First-principles data

## w-Al0.67Sc0.33N:B with B at 16.7% of cation sites, zero external stress, single Al24Sc16B8N48 SQS cell, concerted ferroelectric switching via layered hexagonal geometry
LDA results
remark: not checked against measurements
ferroelectric switching barrier: 154.8 meV per formula unit
energy of the polarization-reversed state with respect to the starting state, for a fixed dopant arrangement: 35.4 meV per formula unit

## InGaZnO4 (amorphous, low density, 4.75 g/cm³), Ga atom (neighbours O at 1.81, 1.84 and 1.92 Å; H at 1.63 Å; nearest metal Zn at 2.95 Å; 1.63 Å from the defect) at an O vacancy holding one H (charge +1; as H on metal; the missing O was bonded to 2 Ga and 1 Zn; nearest metals Zn at 2.0 Å, Ga at 2.5 Å, Ga at 3.3 Å, In at 3.6 Å and In at 3.7 Å)
LAK ΔSCF on r²SCAN geometries results
remark: not checked against measurements; a learned potential made the glass; includes a lasting rearrangement of the glass; without the cell's charged background, about 0.2 eV higher per unit of positive charge
Ga 2p binding energy relative to the average for gallium in the defect-free film: 0.49 eV

## dissociative attachment of a free electron to HfFCl3 (gas phase, products HfCl3⁻ and F)
r²SCAN-D4//ωB97X-D3(BJ) results
remark: not checked against measurements
thermochemical threshold at 0 K: 5.76 eV

## dehydrated a-SiO2 (strained, exposed Si sites, 1.4 free OH nm⁻²), Ga atom (in C2H6Ga; bonded to 2 C, and to O of the surface) of reacted GaMe3 (split into C2H6Ga (on O) and CH3 (on Si)), adsorption density 0.69 nm⁻²
PBEsol ΔSCF on r²SCAN+rVV10 geometries results
remark: not checked against measurements; one small patch, and a learned potential made the glass; the surface is metastable, as it has a lower form; other products may be lower
Ga 2p3/2 XPS chemical shift vs. Ga bonded to 3 C in gas-phase TMGa: 0.43 eV

## a-In–Ga–Zn–O with cation ratio In:Ga:Zn = 1:4:1, O atom (neighbours Ga at 1.99 Å (which has 4 O), In at 2.10 Å (5 O), In at 2.19 Å (6 O), In at 2.23 Å (6 O); 2.78 Å from the defect) at an O vacancy (charge +1; the missing O was bonded to 2 Ga; nearest metals Ga at 1.9 Å, Ga at 2.4 Å, Zn at 2.7 Å, Ga at 2.9 Å and Zn at 3.0 Å)
HSE06 on r²SCAN geometries results
remark: not checked against measurements; a learned potential made the glass; this form is never the stable one in HSE06
¹⁷O isotropic hfcc: -90.0 MHz
¹⁷O hyperfine principal value (smallest in magnitude): -80.0 MHz
intermediate-magnitude ¹⁷O A-tensor principal component: -80.0 MHz
largest-magnitude ¹⁷O A-tensor principal component: -111 MHz

## bulk crystalline NiCl2 in R-3m, etch reaction NiCl2(s) + 2 pyridine(g) → NiCl2(py)2(g) (py = pyridine)
RPBE//r²SCAN+rVV10 results
remark: only r2SCAN+rVV10 has a lab check's verdict; a structure isn't fully relaxed; another spin state is close in energy
overall energy of reaction per atom etched: -0.58 eV

## N on O's site in amorphous In-Ga-Zn oxide (In:Ga:Zn = 1:2:1), at an O site originally bonded to Ga at 1.82 Å, Ga at 1.85 Å, Ga at 2.09 Å, Fermi level at the conduction band minimum, against ½N2 and ½O2
HSE06 (relaxed in HSE06) results
remark: a learned potential made the glass; not checked against measurements, and a related check on crystals missed; one site in one model
E_form, charge state -1: 3.42 eV

## SrTiO3–BaTiO3 perovskite superlattice with (110) orientation, 1 and 3 cation planes in turn, stress-free, space group Pm, pseudocubic axes a ≤ b, single domain at 0 K and fixed strain
LDA results
remark: the same calculation in r2SCAN+rVV10 missed its lab check; seems to include a switch that may be irreversible; the cell is polar, so this may be a frozen ferroelectric's response; omits the quantum motion that keeps real SrTiO3 non-polar
effective dielectric permittivity across the layers for a field swing of ±1 MV/cm: 331
change in cross-plane polarization from 0 to 1 MV/cm: 29.22 μC cm⁻²
stored energy density at an out-of-plane field of 1 MV/cm: 3.74 J/cm³

## a Ga vacancy near the interface of Al2O3 on GaN(0001), 0.8 Å into the GaN from interface 1, the Ga face, (0001), of GaN against Al2O3, at a site bonded to 3 N + 1 O
HISS results
remark: one site in one model; the defect moves or rebonds away from this site; includes a wider rearrangement of the stack; not converged with the cell's size; a broken-symmetry spin state; the same calculation in HSE06 missed its lab check
effective electron correlation energy, U_eff, of the defect in charge state +1: -0.09 eV
effective electron correlation energy, U_eff, of the defect in charge state 0: -0.43 eV

## alpha-Al2O3, Ge_{Al}, minimum-energy configuration at every charge state
HSE06 results
remark: not checked against measurements
min eig(Pij), elastic dipole tensor, q = +1, EF − E_VBM = 0 (positive for expansion): -0.1 eV
P2 (principal elastic dipole components ordered P1 ≤ P2 ≤ P3, positive = expansive), q = +1, EF = E_VBM: -0.1 eV
most positive principal value of the elastic dipole tensor for charge state +1, Fermi level pinned at the VBM (positive for an expansive defect): 7.7 eV

## freestanding Hf0.5Zr0.5O2 membrane with (001) faces and 6 cation layers, derived from the polar oIII polymorph (Pca2_1), polar along c, alternating Hf/Zr cation planes, 26 Å² surface cell with 2 O per face exchanged for 2 F each, faces named after the polarization direction as cut
PBEsol on r²SCAN+rVV10 geometries results
remark: not checked against measurements
E(parent bulk) − E(monoclinic P21/c bulk): 55.8 meV per cation

## alpha-BeO, nearest-neighbor F_{O}–H_{i} pair, minimum-energy configuration at every charge state
r2SCAN results
remark: not checked against measurements
min eig(Pij), elastic dipole tensor, q = -2, EF − E_VBM = 0 (positive for expansion): 16.0 eV
P2 (principal elastic dipole components ordered P1 ≤ P2 ≤ P3, positive = expansive), q = -2, EF = E_VBM: 18.0 eV
most positive principal value of the elastic dipole tensor for charge state -2, Fermi level pinned at the VBM (positive for an expansive defect): 30.4 eV

## cyclo[C(CH2CH3)(SiI3)CHCHCHCH] adsorbed on Si-terminated IrSi(011) (axes b < a < c)
detailed balance with unit sticking on r²SCAN+rVV10//rev-vdW-DF2 results
remark: the same calculation in rev-vdW-DF2 missed its lab check on binding energies
log10 of the desorption rate constant in s⁻¹ at 200 °C: -3.1
log10 of the desorption rate constant in s⁻¹ at 300 °C: 1.0
log10 of the desorption rate constant in s⁻¹ at 400 °C: 3.9

## tetragonal NbP in I4_1md, free-standing [100] NW (diameter 1.21 nm), 24 atoms/cell, cell formula Nb12P12, 300 K, I ∥ wire axis
PBEsol on rescaled r²SCAN geometries results
remark: not checked against measurements
ballistic conductance at E − EF = -0.2 eV: 5.15 G₀
ballistic conductance at E − EF = -0.1 eV: 5.46 G₀
ballistic conductance at E − EF = +0.1 eV: 7.17 G₀
ballistic conductance at E − EF = +0.2 eV: 7.33 G₀

## clean TiN(100), TiI4 adsorbed, 1.16 nm² supercell, gas pressure 10 Pa
transition-state theory on r²SCAN+rVV10 results
remark: not checked against measurements
lg θeq for molecular adsorption at 250 °C, with no reactions considered: 0.0

## cubic TiC in Fm-3m, diffusion of interstitial B, rate-limiting transition state for 3D diffusion, B adjacent to 2 C
r2SCAN results
B Bader charge: 1.24 e
V_Bader(B): 3.7 Å³

## the reaction SiI3N(C(CH3)(NCH(CH3)2))(CH(CH3)2)* → iPr-amd* + SiI3* on Si-terminated CoSi2(111), iPr-amd: N,N'-diisopropylacetamidinate
r²SCAN+rVV10//rev-vdW-DF2 results
remark: the same calculation in rev-vdW-DF2 missed its lab check
Ea,app (from the gas-phase reactant): 1.84 eV

## amorphous HfO2 surface bearing 6.7 OH groups per nm², reaction [C4H9O3P]H* + Ru(EtCp)2 → [C4H9O3P]Ru(EtCp)* + EtCpH (Ru(EtCp)2 = bis(ethylcyclopentadienyl)ruthenium) at a full inhibitor layer of butylphosphonic acid (bound by BuPO3H2 + OH* → PC4H10O3* + H2O; 3.3 per nm²), less one molecule per cell,, 1.19 nm² periodic slab model
ωB97M-V//r²SCAN+rVV10 results
remark: not checked against measurements; one patch of a glass that a learned potential made
E(adsorbed products) − E(separated reactants): 0.63 eV
ΔE_rxn (separated reactants → separated products): 1.34 eV

## an isolated pair of neutral Na and Hg atoms, lowest electronic state found, classical scattering by the repulsive part of the potential, by centre-of-mass energy
scalar-relativistic ωB97M-V results
remark: not checked against measurements
diffusion cross section at 100 eV: 3.92 Å²
diffusion cross section at 300 eV: 2.33 Å²
diffusion cross section at 1000 eV: 1.19 Å²
diffusion cross section at 3000 eV: 0.592 Å²

## boron- and fluorine-doped TiO2 anatase (1 B in place of titanium and 1 F in place of oxygen in 8 formula units), space group P1, fully optimized lattice, most stable atomic arrangement found, axes referred to ideal anatase with a ≤ b
PBEsol on r²SCAN+rVV10 geometries results
remark: not checked against measurements
avg. F Born effective charge (BEC, aa component): -0.87 e
bb component of the Born effective charge tensor averaged over F sites: -3.80 e
Born effective charge along c averaged over all F ions: -0.75 e
avg. O Born effective charge (BEC, aa component): -2.94 e
bb component of the Born effective charge tensor averaged over O sites: -2.58 e
Born effective charge along c averaged over all O ions: -2.75 e

## gaseous SnMe3(CH2tBu)
PBE0-D3(BJ) results
closest Sn-C separation between the central atom and its ligands: 2.151 Å
r_max(Sn–C), central atom to ligand: 2.166 Å
q_IAO of the central Sn: 1.15 e
Bader charge of the central Sn atom: 1.59 e

## dissociation of gaseous Mo(C6H6)(CO) into Mo(C6H6) and CO
PBE0-D3(BJ)//ωB97X-D3(BJ) results
remark: not checked against measurements
bond dissociation energy (BDE) at 0 K: 2.18 eV

## the reaction IrH(PF3)3* → IrH(PF3)2* + PF3* on Ir(111)
rev-vdW-DF2 results
remark: the saddle is mainly another motion than the bond's breaking
length of the breaking Ir-P bond in the transition state: 2.43 Å
ν_imag of the transition state (magnitude, slab frozen): 48 cm⁻¹
Bader charge on the adsorbate in the transition state (net): 0.01 e
change in forward activation energy on including zero-point energy: -0.01 eV

## aqueous-phase transformation of octahedral [Sb(OH)5(H2O)] into trigonal bipyramidal [Sb(OH)5] (both singlets), water gained or lost referenced to the liquid
ωB97M-V/SMD//B3LYP-D4 with no outer waters results
remark: not checked against measurements
ΔG° at 25 °C: 14.2 kJ/mol

## F-covered Ti(0001) (0.8 F atoms per nm² on the terrace), etch step *TiF + *F → TiF2(g) (the Ti is an adatom, and takes F from the terrace), in-plane supercell area: 1.19 nm2
RPBE//r²SCAN+rVV10 results
remark: not checked against measurements; a higher saddle may lie on the way; its electronic state is in doubt; r2SCAN+rVV10's magnetism here may be an artefact
forward activation energy: 0.60 eV
activation energy of the reverse reaction, measured from the adsorbed products: 0.07 eV

## gas-phase ion-pair dissociation e⁻ + SnCl2(NH3) → SnCl(NH3)⁺ + Cl⁻ + e⁻
B2GP-PLYP-D3(BJ)//ωB97X-D3(BJ) results
remark: not checked against measurements
thermochemical threshold at 0 K: 6.74 eV

## reaction SiH4* → SiH3* + H* on Ni/Si-terminated NiSi(111) precovered with 1.3 (Cp) per nm², periodic surface cell of 1.54 square nanometres
RPBE//rev-vdW-DF2 results
remark: the barrier may be too low, as DFT didn't follow the whole path
reverse Ea relative to isolated adsorbed products: 1.54 eV
Ea,app (from the gas-phase reactant): 0.35 eV

## gas-phase dissociation GeMeBr2 → GeBr2 + CH3
ωB97M-V//ωB97X-D3(BJ) results
remark: not checked against measurements
bond dissociation energy (BDE) at 0 K: 1.29 eV

## gas-phase reaction MoOF4 + cyclo[NHSiH2NHSiH2] → MoO(cyclo[NSiH2NHSiH2])F3 + HF, second reactant: a molecular model of a silazane ring of two Si; surface modeled: silicon nitride
PBE0-D3(BJ)//ωB97X-D3(BJ) (ωB97X-V for some structures) results
remark: not checked against measurements; the saddle lies below the separated products; a structure keeps a stray imaginary mode
H(TS) − H(separated reactants) at 298 K on the singlet (S = 0) surface: 10.3 kJ/mol

## La,Si-codoped polar orthorhombic (Pca2_1) HfO2 with La on 6.25% and Si on 3.12% of the cation sites and compensating vacancies on 1.56% of the O sites, zero external stress, one Hf29La2SiO63 SQS supercell, one domain, index 1 for the long axis and 3 for the polar axis, pointing along P relative to fluorite
PBEsol results
remark: not checked against measurements; a more distorted form of the stress-free polar phase is lower
elastic stiffness C11: 327 GPa
elastic stiffness C22: 364 GPa
elastic stiffness C33: 365 GPa
elastic stiffness C23: 131 GPa
elastic stiffness C13: 119 GPa
elastic stiffness C12: 137 GPa

## w-GaN:Gd with Gd at 8.33% of cation sites, (0001) epitaxial film, biaxial strain of +2%, alloy modelled by one Ga44Gd4N48 SQS, spatially uniform P reversal passing through hexagonal BN-like layers
r2SCAN results
remark: the same calculation in r2SCAN+rVV10 missed its lab check; real films switch at far lower fields
Ec,int from the path's maximum slope, forward direction: 35.1 MV/cm
intrinsic coercive field from the maximum slope of the switching path, backward: 35.1 MV/cm

## gas-phase dissociative ionization e⁻ + TiCl3(SMe) → TiCl3⁺ + SMe + 2 e⁻
PBE0-D3(BJ)//ωB97X-D3(BJ) results
remark: not checked against measurements
thermochemical threshold at 0 K: 11.59 eV